Computed values

- orthorhombic Si₂(CN₂)N₂ (Aea2), positive charge carriers (holes): HSE06+SOC (S²σ/τ)_max at T = 300 K 16 ×10¹⁰ W/(m K² s), (S²σ/τ)_max at T = 600 K 28 ×10¹⁰ W/(m K² s), (S²σ/τ)_max at T = 900 K 32 ×10¹⁰ W/(m K² s)
- Ca5Ga2Sb6 (Pbam), holes: HSE06+SOC (S²σ/τ)_max at T = 300 K 10 ×10¹⁰ W/(m K² s), (S²σ/τ)_max at T = 600 K 20 ×10¹⁰ W/(m K² s), (S²σ/τ)_max at T = 900 K 23 ×10¹⁰ W/(m K² s)
- rhombohedral CdInSbSe (R3m), positive charge carriers (holes): r2SCAN+SOC (remark: The undoped crystal's own electrons and holes change the coefficient by 10 μV/K or more up to 10¹⁸ per cm³ at 300 K, up to 10¹⁹ at 600 K and up to 10²⁰ at 900 K, and the second set's often at heavier doping and lower temperature too. Those values, of which some even have their sign reversed, hang on the gap, and on giving electrons and holes the same relaxation time. r2SCAN usually makes a gap too narrow. HSE06 gives these bands a gap of 0.18 eV) Seebeck coefficient (1e+18 cm⁻³ doping, 900 K) -17 uV/K, Seebeck coefficient (1e+19 cm⁻³ doping, 900 K) 59 uV/K, Seebeck coefficient (1e+20 cm⁻³ doping, 900 K) 146 uV/K
- triclinic NbV₂O₆ (P1): r2SCAN+U (remark: without LO-TO splitting) ω_max(Γ) 810 cm^-1
- orthorhombic MnFe(PO₄)₂ (Pmc2₁): r2SCAN+U and HSE06 high-frequency dielectric constant 3.59, vibrational part of the static dielectric constant 6.22, refractive index (RI) 1.89, birefringence 0.104, electronic zero-frequency reflectivity R(0) 0.096, electronic polarisability 15.1 Å³ per formula unit
- perovskite LaWN₃, at 600 K: r2SCAN frequency at which the normalised accumulated lattice thermal conductivity reaches 50% 84 cm^-1, frequency at which the normalised accumulated lattice thermal conductivity reaches 90% 387 cm^-1
- tetragonal MgBeS₂ (I4̄2d): r2SCAN static relative permittivity 7.2
- orthorhombic K₂AgTaS₄ (Fddd), positive charge carriers (holes): HSE06+SOC Seebeck coefficient (1e+18 cm⁻³ doping, 900 K) 753 uV/K, Seebeck coefficient (1e+19 cm⁻³ doping, 900 K) 555 uV/K, Seebeck coefficient (1e+20 cm⁻³ doping, 900 K) 358 uV/K, Seebeck coefficient (1e+21 cm⁻³ doping, 900 K) 174 uV/K
- monoclinic CuF₂: r2SCAN 1D u_rms(Cu) at 0 K 0.043 Å, 1D u_rms(F) at 0 K 0.064 Å
- YPSe3S (P-1): r2SCAN and r2SCAN+rVV10 frequency of the highest polar LO mode 596 cm^-1
- rhombohedral K₂Sn(OH)₆ (R3̄): r2SCAN strongest IR peak position 3475 cm^-1, IIR of the strongest band 3755 km/mol, total integrated IR intensity 9885 km/mol, frequency of the highest polar LO mode 3566 cm^-1
- monoclinic La₂SiO₅ (P2₁/c): r2SCAN root-mean-square displacement of lanthanum atoms along a at 298 K 0.074 Å, b-axis RMS displacement of La at 298 K 0.080 Å, rms vibrational amplitude of lanthanum in the c direction at 298 K 0.065 Å, root-mean-square displacement of silicon atoms along a at 298 K 0.065 Å, b-axis RMS displacement of Si at 298 K 0.078 Å, rms vibrational amplitude of silicon in the c direction at 298 K 0.067 Å